DFT results

Q: What does r²SCAN give for orthorhombic Pr2Mn4GeSiC2 in Amm2?
A: The mass density is 6.55 g/cm³ and the Fermi-level density of states is 0.419 per eV per atom.

Q: What does r2SCAN+rVV10 give for Zn3O2(CO3) in P21?
A: The mass density is 5.21 g/cm³, the signed distance to the hull of all other phases (positive above) is 49 meV/atom and the crystal binding energy relative to isolated atoms is 4.59 eV/atom.